Calculated properties

* Cu₂HgSnTe₄ in I4̄2m, #121: HSE06 + SOC intrinsic Seebeck coefficient at room temperature -128 μV/K, intrinsic Seebeck coefficient at 600 K -110 μV/K, intrinsic Seebeck coefficient at 900 K -88 μV/K